First-principles data

We ran r2SCAN on the (12-1) surface of Zr7O11N2 (P1) and found that its specific surface energy is 1.22 J m-2. When the (011) surface of Co2GeAs (P21/c) (no spin) is calculated with PBEsol, the specific surface energy is 1.82 J m-2. We ran r2SCAN on the (10-10) PbSc$_{3}$N$_{2}$ surface (P6$_{3}$/mmc, hexagonal) and found that its specific surface energy is 1.29 J m-2. We ran r2SCAN on the (131) Sr$_{2}$Sc$_{2}$O$_{5}$ surface (Cmce, orthorhombic) (remark: perhaps lowered by a distortion) and found that its specific surface energy is 0.90 J m-2.